Within r2SCAN, Y2Hf2N3(010) surface (C2/m) (film thickness 8.4 Å) is found to have a surface energy σ of 1.94 J/m^2.
RaAg2SnSe4 (I222) was studied in PBEsol, where its E_form equals -0.69 eV atom⁻¹.
Mo4Cr5(110) surface (I4/mmm) (film thickness 6.3 Å) was studied in r2SCAN, where its mean NN distance equals 2.482 Å, its film thickness (nucleus to nucleus) equals 4.103 Å and its minimum distance between any two atoms equals 2.362 Å.
Within rVV10, a sheet of H4NI (P4/nmm) (2 layers) is found to have an ionization potential of 6.68 eV.
Within r2SCAN, Mg3CdZn2O6 (C222) is found to have a computed largest energy gap near the Fermi level of 2.077 eV and a computed HOMO-LUMO energy gap ΔEHL of 2.077 eV.
Within vdW-DF-cx, ordered Si0.5Sn0.5(001) surface (P4_322) (H-terminated 7.4 Å slab) is found to have an E_vac − E_CBM of 3.60 eV.
A P(S) center (3-fold site) in CoS2Cl2 (C2/m) (on 1 of 12 sublattice sites) was studied in DD-RSH-CAM, where its net spin magnetic moment per cell equals 1 Bohr magnetons.
The (100) surface of ScIn3GaN5 (Imm2) (3.4 Å film) was studied in r2SCAN (remark: doubtful: the cells may differ in a second way, such as a distortion that only some of them made, so their differences needn't come from the stated change), where its surface energy σ equals 1.12 J/m^2.
Within PBEsol, SrAg2Zn(11-20) surface (R-3m) (film thickness 4.5 Å) is found to have an E_vac − EF of 3.61 eV.
Within PBEsol, GdNi4As2 (P42/mnm) is found to have a unit-cell parameter a of 7.178 Å, a unit-cell parameter c of 3.727 Å, a theoretical density of 9.372 g/cm^3, a mean NN distance of 2.441 Å and a minimum distance between any two atoms of 2.370 Å.
Lu substituting for La (8-fold site) in La3Pd2Sn4 (C2/m) (1 in 12) was studied in r2SCAN, where its density of states within about 0.4 eV of the Fermi energy equals 0.511 states/eV per atom.
Within HSE06, ordered Al0.25Ga1.75GeO5 (P2) (remark: doubtful: it includes the strain energy of another functional's geometry) is found to have an excess enthalpy over a mechanical mixture of Pnnm Ga2GeO5 and Pnnm Al2GeO5 of 1.867 meV per atom.